First-principles data

Compound	Case	Functional	Remark	Quadrupole coupling C_Q of ¹⁷O [MHz]
amorphous InGaZnO4 cooled from the melt at 270 K/ps	O atom (bonded to 2 In, 1 Ga and 1 Zn; 3.04 Å from the defect) at an O vacancy holding one H (charge -1; as H on metal; the missing O was bonded to 2 In and 1 Ga; nearest metals Zn at 1.7 Å, In at 2.0 Å, In at 2.5 Å, Zn at 3.0 Å and Ga at 3.5 Å)	LAK on r2SCAN geometries	such values missed their lab check; a learned potential made the glass; it may ionize in a larger cell; metals trap two of the electrons, and in HSE06 such forms are almost never as stable as charge +1	1.67